Computed values

ωB97X-D3(BJ) predicts that the gas-phase oxidative addition Mo(CH2CHCH2)Cp(CO) + HCl → MoH(CH2CHCH2)CpCl(CO) has an entropy of activation at 298 K with respect to the free reactants (singlet channel, 1 bar standard state) of -142.6 J/(mol K) and a vibrational zero-point component of Δ‡H on the singlet PES referenced to the separated reactants of 4.9 kJ mol⁻¹.
ωB97X-D3(BJ) (ωB97X-V for some structures) gives the gas-phase reaction MoOCl4 + Si(NH2)(OSiH3)3 → Mo(OSi(OSiH3)3)(NH2)Cl4 (second reactant: a molecular model of an amino group on oxide; surface modeled: silicon oxynitride) an entropy of activation at 298 K with respect to the free reactants (singlet channel, 1 bar standard state) of -222.8 J/(mol K) and a vibrational zero-point component of Δ‡H on the singlet PES referenced to the separated reactants of 6.5 kJ mol⁻¹.
ωB97X-D3(BJ) gives the gas-phase oxidative addition Ru(C2H5)Cp(CO) + NH3 → RuH(C2H5)(NH2)Cp(CO) an entropy of activation at 298 K with respect to the free reactants (singlet channel, 1 bar standard state) of -149.7 J/(mol K) and a vibrational zero-point component of Δ‡H on the singlet PES referenced to the separated reactants of 1.5 kJ mol⁻¹.
ωB97X-D3(BJ) predicts that the gas-phase reaction MoOF4 + Si(OCH3)(OSiH3)3 → MoO(CH3O)F3 + SiF(OSiH3)3 (second reactant: a molecular model of a methoxy group; surface modeled: silica) has an entropy of activation at 298 K with respect to the free reactants (singlet channel, 1 bar standard state) of -230.6 J/(mol K) and a vibrational zero-point component of Δ‡H on the singlet PES referenced to the separated reactants of 7.3 kJ mol⁻¹.
ωB97X-D3(BJ) gives the gas-phase reaction MoO2Br2 + HOSiH2OSiH2OH → MoO2(OSiH2OSiH2OH)Br + HBr (second reactant: a molecular model of a pair of neighbouring silanols; surface modeled: silica) (remark: another of the model's groups binds in the highest saddle, which may lie too low) an entropy of activation at 298 K with respect to the free reactants (singlet channel, 1 bar standard state) of -212.1 J/(mol K) and a vibrational zero-point component of Δ‡H on the singlet PES referenced to the separated reactants of -8.0 kJ mol⁻¹.
ωB97X-D3(BJ) predicts that SiH(CH3)3 + HCOOH → Si(CH3)3(OCHO) + H2 (gas-phase protonolysis) has an entropy of activation at 298 K with respect to the free reactants (singlet channel, 1 bar standard state) of -164.9 J/(mol K) and a vibrational zero-point component of Δ‡H on the singlet PES referenced to the separated reactants of -5.5 kJ mol⁻¹.
ωB97X-D3(BJ) predicts that the gas-phase reaction HfI4 + Si(OSiH3)3 → HfI3 + SiI(OSiH3)3 (second reactant: a molecular model of an E′ centre, which is a threefold Si with an unpaired electron; surface modeled: silica) (remark: another of the model's groups binds in the highest saddle, which may lie too low) has a ΔS‡(298 K, 1 bar) relative to separated reactants on the doublet surface of -220.0 J/(mol K) and a change in zero-point energy on going from the free reactants to the doublet transition state of 5.1 kJ mol⁻¹.
ωB97X-D3(BJ) gives the gas-phase ligand exchange Ti(N(CH3)2)4 + Si2H6 → TiH(N(CH3)2)3 + CH3N(CH3)SiH2SiH3 an entropy of activation at 298 K with respect to the free reactants (singlet channel, 1 bar standard state) of -195.0 J/(mol K) and a vibrational zero-point component of Δ‡H on the singlet PES referenced to the separated reactants of 11.7 kJ mol⁻¹.
ωB97X-D3(BJ) gives gas-phase ligand exchange between AlH(CH3)2 and SiH3N(CH3)2 to form AlH(N(CH3)2)(CH3) and SiH3CH3 an entropy of activation at 298 K with respect to the free reactants (singlet channel, 1 bar standard state) of -217.8 J/(mol K) and a vibrational zero-point component of Δ‡H on the singlet PES referenced to the separated reactants of 13.7 kJ mol⁻¹.
ωB97X-D3(BJ) predicts that the gas-phase ligand-exchange reaction TaI5 + Al(C2H5)3 → Ta(C2H5)I4 + Al(C2H5)2I has an entropy of activation at 298 K with respect to the free reactants (singlet channel, 1 bar standard state) of -206.9 J/(mol K) and a vibrational zero-point component of Δ‡H on the singlet PES referenced to the separated reactants of 4.1 kJ mol⁻¹.
ωB97X-D3(BJ) gives the homogeneous gas reaction SiCl(CH3)3 + SiCl2 → CH3SiCl(CH3)SiCl2CH3 (bond insertion) an entropy of activation at 298 K with respect to the free reactants (singlet channel, 1 bar standard state) of -182.7 J/(mol K) and a vibrational zero-point component of Δ‡H on the singlet PES referenced to the separated reactants of 4.4 kJ mol⁻¹.
ωB97X-D3(BJ) predicts that the gas-phase protolysis NbI5 + HCl → NbClI4 + HI has an entropy of activation at 298 K with respect to the free reactants (singlet channel, 1 bar standard state) of -146.8 J/(mol K) and a vibrational zero-point component of Δ‡H on the singlet PES referenced to the separated reactants of -4.6 kJ mol⁻¹.
ωB97X-D3(BJ) gives the gas-phase reaction HfCp2Cl2 + cyclo[NHSiH2NHSiH2] → Hf(cyclo[NSiH2NHSiH2])CpCl2 + CpH (second reactant: a molecular model of a silazane ring of two Si; surface modeled: silicon nitride) (remark: a structure keeps a stray imaginary mode) an entropy of activation at 298 K with respect to the free reactants (singlet channel, 1 bar standard state) of -185.3 J/(mol K) and a vibrational zero-point component of Δ‡H on the singlet PES referenced to the separated reactants of -9.0 kJ mol⁻¹.
ωB97X-D3(BJ) predicts that the gas-phase reaction Hf(CH3)2Cp2 + cyclo[CH2SiH2CH2SiH2] → Hf(CH2SiH2CH2SiH2CH3)(CH3)Cp2 (second reactant: a molecular model of a carbosilane ring of two Si; surface modeled: a low-k organosilicate) (remark: another of the model's groups binds in the highest saddle, which may lie too low) has an entropy of activation at 298 K with respect to the free reactants (singlet channel, 1 bar standard state) of -226.6 J/(mol K) and a vibrational zero-point component of Δ‡H on the singlet PES referenced to the separated reactants of 19.0 kJ mol⁻¹.
ωB97X-D3(BJ) gives the gas-phase formation of CH3N(CH3)SiH2SiCl3 and H2 from SiH3N(CH3)2 and SiHCl3 by silylation an entropy of activation at 298 K with respect to the free reactants (singlet channel, 1 bar standard state) of -177.0 J/(mol K) and a vibrational zero-point component of Δ‡H on the singlet PES referenced to the separated reactants of -0.4 kJ mol⁻¹.
ωB97X-D3(BJ) gives the gas-phase reaction between MoOF4 and SiH4 yielding the addition product MoH(SiH3O)F4 an entropy of activation at 298 K with respect to the free reactants (singlet channel, 1 bar standard state) of -133.3 J/(mol K) and a vibrational zero-point component of Δ‡H on the singlet PES referenced to the separated reactants of 7.2 kJ mol⁻¹.
ωB97X-D3(BJ) predicts that the gas-phase reaction HfCpCl3 + Si(OCH3)(OSiH3)3 → Hf(CH3O)CpCl2 + SiCl(OSiH3)3 (second reactant: a molecular model of a methoxy group; surface modeled: silica) (remark: another of the model's groups binds in the highest saddle, which may lie too low) has an entropy of activation at 298 K with respect to the free reactants (singlet channel, 1 bar standard state) of -283.0 J/(mol K) and a vibrational zero-point component of Δ‡H on the singlet PES referenced to the separated reactants of 10.2 kJ mol⁻¹.
ωB97X-D3(BJ) gives the gas-phase reaction WCl5 + Si(CH3)(OSiH3)3 → W(CH3)Cl4 + SiCl(OSiH3)3 (second reactant: a molecular model of a methyl; surface modeled: a low-k organosilicate) a ΔS‡(298 K, 1 bar) relative to separated reactants on the doublet surface of -209.4 J/(mol K) and a change in zero-point energy on going from the free reactants to the doublet transition state of 5.3 kJ mol⁻¹.
ωB97X-D3(BJ) gives the gas-phase reaction RuO4 + Si(OH)(OSiH3)3 → RuO3(OSi(OSiH3)3)(OH) (second reactant: a molecular model of a lone silanol; surface modeled: silica) an entropy of activation at 298 K with respect to the free reactants (singlet channel, 1 bar standard state) of -170.6 J/(mol K) and a vibrational zero-point component of Δ‡H on the singlet PES referenced to the separated reactants of -5.2 kJ mol⁻¹.
ωB97X-D3(BJ) gives the gas-phase addition MoO2Br2 + SiH2Cl2 → MoO(SiH2ClO)Br2Cl an entropy of activation at 298 K with respect to the free reactants (singlet channel, 1 bar standard state) of -181.1 J/(mol K) and a vibrational zero-point component of Δ‡H on the singlet PES referenced to the separated reactants of 3.6 kJ mol⁻¹.
ωB97X-D3(BJ) gives the gas-phase reaction RuO4 + B(OH)(OSiH3)2 → RuO3(OB(OSiH3)2)(OH) (second reactant: a molecular model of boron's hydroxyl; surface modeled: silica) an entropy of activation at 298 K with respect to the free reactants (singlet channel, 1 bar standard state) of -153.4 J/(mol K) and a vibrational zero-point component of Δ‡H on the singlet PES referenced to the separated reactants of -8.7 kJ mol⁻¹.
ωB97X-D3(BJ) predicts that the gas-phase reaction MoO2Br2 + Si(OH)(OSiH3)3 → MoO2(OSi(OSiH3)3)Br + HBr (second reactant: a molecular model of a lone silanol; surface modeled: silica) has an entropy of activation at 298 K with respect to the free reactants (singlet channel, 1 bar standard state) of -223.2 J/(mol K) and a vibrational zero-point component of Δ‡H on the singlet PES referenced to the separated reactants of -7.6 kJ mol⁻¹.
ωB97X-D3(BJ) gives the gas-phase reaction Al(CH3)3 + SiH(OSiH3)3 → Al(Si(OSiH3)3)(CH3)2 + CH4 (second reactant: a molecular model of a hydride; surface modeled: silica) an entropy of activation at 298 K with respect to the free reactants (singlet channel, 1 bar standard state) of -162.9 J/(mol K) and a vibrational zero-point component of Δ‡H on the singlet PES referenced to the separated reactants of 0.2 kJ mol⁻¹.
ωB97X-D3(BJ) gives the gas-phase reaction Hf(CH3O)(MeCp)2(CH3) + cyclo[NHSiH2NHSiH2] → Hf(cyclo[NSiH2NHSiH2])(MeCp)2(CH3) + CH3OH (second reactant: a molecular model of a silazane ring of two Si; surface modeled: silicon nitride) (remark: a structure keeps a stray imaginary mode) an entropy of activation at 298 K with respect to the free reactants (singlet channel, 1 bar standard state) of -212.4 J/(mol K) and a vibrational zero-point component of Δ‡H on the singlet PES referenced to the separated reactants of 0.1 kJ mol⁻¹.
ωB97X-D3(BJ) gives H + SiCl4 → HCl + SiCl3 (abstraction, gas phase) a ΔS‡(298 K, 1 bar) relative to separated reactants on the doublet surface of -77.5 J/(mol K) and a change in zero-point energy on going from the free reactants to the doublet transition state of 3.9 kJ mol⁻¹.
ωB97X-D3(BJ) predicts that the gas-phase reaction between MoO2I2 and N2H4 yielding the addition product MoO(NH2NH)(OH)I2 has an entropy of activation at 298 K with respect to the free reactants (singlet channel, 1 bar standard state) of -181.6 J/(mol K) and a vibrational zero-point component of Δ‡H on the singlet PES referenced to the separated reactants of -4.2 kJ mol⁻¹.
ωB97X-D3(BJ) gives the gas-phase reaction Al(CH3CH(CH3)O)(CH3)2 + Si(OOH)(OSiH3)3 → Al(OOSi(OSiH3)3)(CH3CH(CH3)O)(CH3) + CH4 (second reactant: a molecular model of a hydroperoxide; surface modeled: silica) (remark: another of the model's groups binds in the highest saddle, which may lie too low) an entropy of activation at 298 K with respect to the free reactants (singlet channel, 1 bar standard state) of -279.1 J/(mol K) and a vibrational zero-point component of Δ‡H on the singlet PES referenced to the separated reactants of 3.6 kJ mol⁻¹.
ωB97X-D3(BJ) gives the gas-phase ligand-exchange reaction SiBr4 + Si2H6 → SiHBr3 + SiH3SiH2Br an entropy of activation at 298 K with respect to the free reactants (singlet channel, 1 bar standard state) of -152.6 J/(mol K) and a vibrational zero-point component of Δ‡H on the singlet PES referenced to the separated reactants of 5.9 kJ mol⁻¹.
ωB97X-D3(BJ) gives the gas-phase reaction MoCl5 + SiF(OH)(OSiH3)2 → Mo(OSiF(OSiH3)2)Cl4 + HCl (second reactant: a molecular model of a silanol beside a fluoride; surface modeled: silica) a ΔS‡(298 K, 1 bar) relative to separated reactants on the doublet surface of -227.8 J/(mol K) and a change in zero-point energy on going from the free reactants to the doublet transition state of -6.9 kJ mol⁻¹.
ωB97X-D3(BJ) predicts that the gas-phase reaction between WO2Cl2 and N2H4 yielding the addition product WO(NH2NH)(OH)Cl2 has an entropy of activation at 298 K with respect to the free reactants (singlet channel, 1 bar standard state) of -180.4 J/(mol K) and a vibrational zero-point component of Δ‡H on the singlet PES referenced to the separated reactants of -4.0 kJ mol⁻¹.
ωB97X-D3(BJ) predicts that the gas-phase protolysis NbCl5 + (CH3)2NNH2 → Nb(CH3N(CH3)NH)Cl4 + HCl has an entropy of activation at 298 K with respect to the free reactants (singlet channel, 1 bar standard state) of -186.4 J/(mol K) and a vibrational zero-point component of Δ‡H on the singlet PES referenced to the separated reactants of -7.8 kJ mol⁻¹.
ωB97X-D3(BJ) predicts that the formation of Zn(CH2)(CH3) and CH4 from Zn(CH3)2 and CH3 via gas-phase abstraction has a ΔS‡(298 K, 1 bar) relative to separated reactants on the doublet surface of -115.6 J/(mol K) and a change in zero-point energy on going from the free reactants to the doublet transition state of -1.3 kJ mol⁻¹.